Simulation summary

single B atom inserted into amorphous Ti35Al15N50, in one cell, at the highest saddle of the easiest endless path, with nearby atoms N 1.36, Ti 2.14, Ti 2.21, Ti 2.40 Å away, without zero-point energy by PBEsol on rescaled r2SCAN geometries (remark: not checked against measurements; the glass itself settled at a saddle, which makes this unsure; for H in metallic glasses such barriers are mostly above the measured ones; a learned potential made the glass) => Ea for permeation per atom, referenced to α-rhombohedral B 2.32 eV
single B atom inserted into amorphous Ta4N5, in one cell, at the highest saddle of the easiest endless path, with nearby atoms N 1.44, N 1.46, Ta 2.36, Ta 2.39, Ta 2.41, Ta 2.62, Ta 2.77 Å away, without zero-point energy by PBEsol on rescaled r2SCAN geometries (remark: not checked against measurements; the chain of hops may not join up in DFT; for H in metallic glasses such barriers are mostly above the measured ones; a learned potential made the glass) => Ea for permeation per atom, referenced to α-rhombohedral B 2.29 eV
single H atom inserted into amorphous Ru37Ta37N26, in one cell, at the highest saddle of the easiest endless path, with nearby atoms Ru 1.68, Ru 1.71, Ta 1.92 Å away, without zero-point energy by PBEsol on rescaled r2SCAN geometries (remark: not checked against measurements; for H in metallic glasses such barriers are mostly above the measured ones; a learned potential made the glass) => per-atom permeation barrier relative to gaseous H2 0.31 eV, activation energy for diffusion 0.84 eV
an extra Cl atom in amorphous Ru80P20, in one cell, at the highest saddle of the easiest endless path, with nearby atoms Ru 2.20, Ru 2.24, Ru 2.24, Ru 2.27, Ru 2.29, Ru 2.74 Å away, without zero-point energy by PBEsol on rescaled r2SCAN geometries (remark: not checked against measurements; for H in metallic glasses such barriers are mostly above the measured ones; a learned potential made the glass) => per-atom permeation barrier relative to gaseous Cl2 3.97 eV
single F atom inserted into amorphous Ta4N, in one cell, at the highest saddle of the easiest endless path, with nearby atoms Ta 2.11, Ta 2.15, Ta 2.25, Ta 2.34 Å away, without zero-point energy by PBEsol on rescaled r2SCAN geometries (remark: not checked against measurements; for H in metallic glasses such barriers are mostly above the measured ones; a learned potential made the glass) => per-atom permeation barrier relative to gaseous F2 -0.84 eV, activation energy for diffusion 2.43 eV
an extra B atom in amorphous Ti35Si22N43, in one cell, at the highest saddle of the easiest endless path, with nearby atoms Si 1.89, Si 2.00, Ti 2.08, Si 2.12 Å away, without zero-point energy by RPBE on rescaled r2SCAN geometries (remark: not checked against measurements; for H in metallic glasses such barriers are mostly above the measured ones; a learned potential made the glass) => Ea for permeation per atom, referenced to α-rhombohedral B 2.21 eV, activation energy for diffusion 2.08 eV
single O atom inserted into amorphous Ti42C17N41, in one cell, at the highest saddle of the easiest endless path, with nearby atoms Ti 1.85, Ti 2.02, Ti 2.12 Å away, without zero-point energy by RPBE on rescaled r2SCAN geometries (remark: not checked against measurements; an unconverged hop may be higher; for H in metallic glasses such barriers are mostly above the measured ones; a learned potential made the glass) => permeability activation energy EΦ per atom referenced to ³O2(g) -0.07 eV
single C atom inserted into amorphous Ru80P20, in one cell, at the highest saddle of the easiest endless path, with nearby atoms Ru 1.87, Ru 1.88, Ru 2.03, Ru 2.05 Å away, without zero-point energy by RPBE on rescaled r2SCAN geometries (remark: not checked against measurements; for H in metallic glasses such barriers are mostly above the measured ones; a learned potential made the glass) => activation energy for permeation per atom, referenced to carbon in diamond 1.79 eV, activation energy for diffusion 1.18 eV
single O atom inserted into amorphous Mo36Si18N46, in one cell, at the highest saddle of the easiest endless path, with nearby atoms Si 1.61, Mo 1.89, N 2.22 Å away, without zero-point energy by PBEsol on rescaled r2SCAN geometries (remark: not checked against measurements; for H in metallic glasses such barriers are mostly above the measured ones; a learned potential made the glass) => permeability activation energy EΦ per atom referenced to ³O2(g) -0.43 eV, activation energy for diffusion 2.50 eV
single Ar atom inserted into amorphous Ta36Si14N50, in one cell, at the highest saddle of the easiest endless path, with nearby atoms N 2.44, N 2.45, Ta 2.48, Ta 2.55, Si 2.59, N 2.63, Si 2.67, N 2.74, N 2.76, Ta 2.95, Ta 3.01 Å away, without zero-point energy by RPBE on rescaled r2SCAN geometries (remark: not checked against measurements; one hop may have a higher saddle; for H in metallic glasses such barriers are mostly above the measured ones; a learned potential made the glass) => activation energy of permeability per atom relative to Ar gas 7.94 eV, activation energy for diffusion 4.31 eV
single H atom inserted into amorphous Ru70Ta30, mean over cells, without zero-point energy by RPBE on rescaled r2SCAN geometries (remark: the same calculation in r2SCAN missed its lab check on diffusion barriers; for H in metallic glasses such barriers are mostly above the measured ones; a learned potential made the glass) => per-atom permeation barrier relative to gaseous H2 0.47 eV, activation energy for diffusion 0.51 eV
single S atom inserted into amorphous WSi2, in one cell, at the highest saddle of the easiest endless path, with nearby atoms Si 2.11, Si 2.13, W 2.31 Å away, without zero-point energy by r2SCAN (remark: not checked against measurements; for H in metallic glasses such barriers are mostly above the measured ones; a learned potential made the glass) => permeability activation energy EΦ per atom referenced to ³S2(g) 2.48 eV
single C atom inserted into amorphous W4N, mean over cells, without zero-point energy by PBEsol on rescaled r2SCAN geometries (remark: not checked against measurements; a cell of the glass isn't fully settled; the settled glass's own saddles weren't calculated, which makes the barrier unsure; for H in metallic glasses such barriers are mostly above the measured ones; a learned potential made the glass) => activation energy for permeation per atom, referenced to carbon in diamond 1.54 eV
single He atom inserted into amorphous MoN, in one cell, at the highest saddle of the easiest endless path, with nearby atoms Mo 1.89, N 1.92, N 2.14, N 2.16, Mo 2.19, Mo 2.30, Mo 2.32 Å away, without zero-point energy by RPBE on rescaled r2SCAN geometries (remark: not checked against measurements; an unconverged hop may be higher; the chain of hops may not join up in DFT; for H in metallic glasses such barriers are mostly above the measured ones; a learned potential made the glass) => activation energy of permeability per atom relative to He gas 3.98 eV, activation energy for diffusion 3.10 eV
single C atom inserted into amorphous Ta50N32O18, in one cell, at the highest saddle of the easiest endless path, with nearby atoms Ta 2.02, Ta 2.03, Ta 2.16, Ta 2.20 Å away, without zero-point energy by r2SCAN (remark: not checked against measurements; a cell of the glass isn't fully settled; the settled glass's own saddles weren't calculated, which makes the barrier unsure; for H in metallic glasses such barriers are mostly above the measured ones; a learned potential made the glass) => activation energy for permeation per atom, referenced to carbon in diamond 1.92 eV
single Ar atom inserted into amorphous Ru50Ta50, in one cell, at the highest saddle of the easiest endless path, with nearby atoms Ta 2.51, Ta 2.60, Ru 2.66, Ta 2.80, Ru 2.93, Ta 3.19 Å away, without zero-point energy by PBEsol on rescaled r2SCAN geometries (remark: not checked against measurements; for H in metallic glasses such barriers are mostly above the measured ones; a learned potential made the glass) => activation energy of permeability per atom relative to Ar gas 8.68 eV
an extra N atom in amorphous Ti35Si22N43, in one cell, at the highest saddle of the easiest endless path, with nearby atoms Si 1.71, Ti 1.92, Ti 2.15 Å away, without zero-point energy by RPBE on rescaled r2SCAN geometries (remark: not checked against measurements; exchange with the host's own atoms wasn't searched, and may be easier; for H in metallic glasses such barriers are mostly above the measured ones; a learned potential made the glass) => per-atom permeation barrier relative to gaseous N2 1.52 eV
single B atom inserted into amorphous Ti42Si8N50, mean over cells, without zero-point energy by r2SCAN (remark: not checked against measurements; a cell of the glass isn't fully settled; the settled glass's own saddles weren't calculated, which makes the barrier unsure; an unconverged hop may be higher; for H in metallic glasses such barriers are mostly above the measured ones; a learned potential made the glass) => Ea for permeation per atom, referenced to α-rhombohedral B 2.22 eV
single N atom inserted into amorphous Ti35Al15N50, in one cell, at the highest saddle of the easiest endless path, with nearby atoms Ti 1.81, Ti 1.98, Ti 2.23 Å away, without zero-point energy by RPBE on rescaled r2SCAN geometries (remark: not checked against measurements; exchange with the host's own atoms wasn't searched, and may be easier; for H in metallic glasses such barriers are mostly above the measured ones; a learned potential made the glass) => per-atom permeation barrier relative to gaseous N2 1.63 eV, activation energy for diffusion 3.02 eV
single Br atom inserted into amorphous TiSi, mean over cells, without zero-point energy by RPBE on rescaled r2SCAN geometries (remark: not checked against measurements; a saddle's energy may be too low, if the glass itself settled; an unconverged hop may be higher; the chain of hops may not join up in DFT; for H in metallic glasses such barriers are mostly above the measured ones; a learned potential made the glass) => per-atom permeation barrier relative to gaseous Br2 3.56 eV
single O atom inserted into amorphous W2N, in one cell, at the highest saddle of the easiest endless path, with nearby atoms W 1.92, W 1.94, W 2.19, W 2.23 Å away, without zero-point energy by r2SCAN (remark: not checked against measurements; a cell of the glass isn't fully settled; the settled glass's own saddles weren't calculated, which makes the barrier unsure; for H in metallic glasses such barriers are mostly above the measured ones; a learned potential made the glass) => permeability activation energy EΦ per atom referenced to ³O2(g) 0.01 eV
single O atom inserted into amorphous Ru50Zr50, in one cell, at the highest saddle of the easiest endless path, with nearby atoms Zr 2.07, Ru 2.11, Zr 2.19, Ru 2.34 Å away, without zero-point energy by r2SCAN (remark: not checked against measurements; for H in metallic glasses such barriers are mostly above the measured ones; a learned potential made the glass) => permeability activation energy EΦ per atom referenced to ³O2(g) -2.86 eV, activation energy for diffusion 1.96 eV